Calculated properties

According to r2SCAN+rVV10, WMo3Te4Se4 (P3m1) has a mean Bader basin volume V_Bader of W of 16.2 Å³, a mean Bader basin volume V_Bader of Mo of 14.8 Å³, a mean Bader basin volume V_Bader of Te of 28.6 Å³ and a mean Bader basin volume V_Bader of Se of 25.3 Å³.

According to r2SCAN, TaCoRh2 (P4/mmm) has a mean Bader basin volume V_Bader of Ta of 12.4 Å³, a mean Bader basin volume V_Bader of Co of 11.4 Å³ and a mean Bader basin volume V_Bader of Rh of 15.9 Å³.

At the r2SCAN level, Sc6Pd5Sn (Cmmm) shows a mean Bader basin volume V_Bader of Sc of 11.2 Å³, a mean Bader basin volume V_Bader of Pd of 25.7 Å³ and a mean Bader basin volume V_Bader of Sn of 28.1 Å³.

According to r2SCAN, Fe6NiGe (C2/m) has a mean Bader basin volume V_Bader of Fe of 11.4 Å³, a mean Bader basin volume V_Bader of Ni of 12.4 Å³ and a mean Bader basin volume V_Bader of Ge of 14.6 Å³.